Simulation summary

Im-3m Fe(111) on P21/c BaO2H2(001) / r2SCAN+rVV10 (remark: this method failed a lab check: work of separation) / separation work: 1.36 J m⁻²